Simulation summary

tetragonal zircon BiVO4 [I41/amd] (+1.6% uniaxial strain parallel to [100]) was studied in HSE06, where its theoretical smallest direct gap equals 3.953 eV, its energy relative to the unstrained cell equals 1.663 meV/atom and its uniaxial stress, positive in tension equals 2.263 GPa.
Within HISS, Hg2InAlBr4 [Cm] is found to have a theoretical smallest direct gap of 1.601 eV.